First-principles data

Formula & Space group & System & Theory & Remark & Result & measured \\
\hline
scheelite-type CaMoO4 & I41/a & +0.8% biaxial strain in the (100) plane & SevenNet-0 (machine-learned potential) & - & strain energy per atom 0.614 meV per atom; average in-plane stress (tensile positive) 0.898 GPa & - \\
C$_{16}$H$_{10}$HgN$_4$S$_4$ & C2 & -2.4% biaxial strain in the (001) plane, other dimensions held & r2SCAN+D3(BJ) & doubtful & electron band mass 0.63 m_e & - \\
InGaFe & Pmmm & on the lattice of FeGaAl & PBEsol & - & theoretical VBM–CBM gap 0.0 eV & - \\
BiTaO$_4$ (bismuth tantalate) & P$\bar{4}$m2 & - & r2SCAN & - & a-axis lattice constant 3.584 Å; c 5.801 Å; theoretical density 10.12 g/cm3; nearest-neighbor distance averaged over all atoms 2.129 Å & BiTaO4 (phase not stated): density 9.149 g/cm³ (from XRD lattice parameters) \\